HSE06 hybrid DFT gives monoclinic Pb3Li2Br8 in No. 12 a calculated electronic band gap of 3.74 eV.
r2SCAN+rVV10 predicts that triclinic C9H12Cu2N8O3 in No. 2 has a K/G of 2.35, a longitudinal speed of sound of 3.51 km s⁻¹, a vt of 1.83 km s⁻¹, an average acoustic velocity of 2.05 km s⁻¹, a Debye temp. of 285 K and a minimum lattice thermal conductivity of 0.87 W/m-K.
r2SCAN meta-GGA gives tetragonal PbCaBa2F8 in No. 139 an average volume per atom of 17.5 A^3/atom.
r2SCAN meta-GGA predicts that orthorhombic Ga2ZnMg3Y2Gd in No. 38 has a Gd 5d PDOS at EF (states/eV/Gd atom) of 0.62, a Gd 4f PDOS at EF (states/eV/Gd atom) of 0.029, an Y 4d PDOS at EF (states/eV/Y atom) of 0.59, a Zn 3d PDOS at EF (states/eV/Zn atom) of 0.004, a Ga 4s PDOS at EF (states/eV/Ga atom) of 0.006 and a Ga 4p PDOS at EF (states/eV/Ga atom) of 0.41.
r2SCAN+U gives apatite-type Mn3Ba5O12Cl an O 2p PDOS per atom integrated over occupied states of 5.0 and an occupied O 2p band center relative to the valence band maximum of -2.87 eV.
r2SCAN+rVV10 shifted to the HSE06 gap predicts that monoclinic WPb3O6 in No. 14 has a long-wavelength limit of the optical refractive index n∞ of 2.34, an ion-clamped dielectric constant of 5.47, a n at 589 nm of 2.46, a Δn(λ → ∞) of 0.074, a birefringence at 589 nm of 0.102 and a V-number of 14.
r2SCAN+rVV10 gives Li3(TeO3)(OH) in P21/m a rigidity modulus of 22.6 GPa, an elastic modulus of 55.8 GPa, a lateral contraction ratio ν of 0.24, a mass density of 3.48 g cm⁻³, an inverse volume compressibility of 30.3 GPa and a universal anisotropy factor AU of 1.0.
r2SCAN meta-GGA gives hexagonal GaAuTi4N2 in No. 187 a Ti 3d PDOS per atom integrated over occupied states of 2.7, an occupied Ti 3d band center relative to the Fermi level of -2.59 eV, an Au 5d PDOS per atom integrated over occupied states of 9.6, an occupied Au 5d band center relative to the Fermi level of -4.95 eV, a Ga 4s PDOS per atom integrated over occupied states of 1.2 and an occupied Ga 4s band center relative to the Fermi level of -6.28 eV.
r2SCAN meta-GGA predicts that hexagonal Zr2Si in No. 189 (remark: metallic, and in good metals electrons carry most of the heat) has an electronic heat conductivity λe at 300 K by the Wiedemann–Franz–Lorenz law of 17 W/m-K, a K/G of 1.73, a longitudinal speed of sound of 6.27 km s⁻¹, a vt of 3.58 km s⁻¹, an average acoustic velocity of 3.98 km s⁻¹, a Debye temp. of 438 K and a minimum lattice thermal conductivity of 1.0 W/m-K.
r2SCAN meta-GGA gives rhombohedral SnPd6Ba2As in No. 166 an As-site Vzz of 4.40 ×10²¹ V/m², an As quadrupolar asymmetry parameter ηQ of 0.00, an As quadrupolar coupling magnitude of 33.1 MHz and a highest As NQR frequency of 16.5 MHz.
r2SCAN meta-GGA predicts that orthorhombic PtCaGe in No. 44 has a plasma energy ħω_p of 4.16 eV, an RMS Fermi velocity of 6.23 ×10⁵ m/s, a ρ0 × λ of 19.2 ×10⁻¹⁶ Ω m², a lowest Drude plasma frequency of 2.13 eV, a maximum plasma energy ħω_p of 5.70 eV and a product of resistivity and electron mean free path along the most favourable axis of 10.8 ×10⁻¹⁶ Ω m².
r2SCAN meta-GGA predicts that SrCoIn5 in P4/mmm has a single-crystal elastic constant C11 of 96.6 GPa, a single-crystal elastic constant C12 of 25.9 GPa, a single-crystal elastic constant C13 of 31.5 GPa, a single-crystal elastic constant C33 of 92.9 GPa, a single-crystal elastic constant C44 of 30.0 GPa and a single-crystal elastic constant C66 of 39.1 GPa.